Calculated properties

1. P hopping along O-Si⁴⁺-O in amorphous SiO2, model A (around 140: Si-O-Si 174° and 145°): PET-MAD (a learned potential) E_f (relative to the atom in c-Si) 3.70 eV, energy difference for the hop (final minus initial) -0.254 eV
2. Si migration along O-Si⁴⁺-O at the Si(001)/SiO2 interface (model A, around site 18, Si-O-Si angles 144° and 154°): r2SCAN (CP2K, on a learned potential's structure) E_f (relative to the atom in c-Si) 2.84 eV, activation barrier Ea for the diffusion jump 1.77 eV
3. germanium migration pathway O–Ge–O, with Ge in place of Si(IV), at the interface between (001) silicon and SiO2 at a strain of +1.0% (model A, around site 1, 118° and 132° Si–O–Si angles): HSE06 (CP2K, on relaxed structures, arrangements: 3) E_f (relative to the atom in c-Si) 2.82 eV, energy difference for the hop (final minus initial) -0.572 eV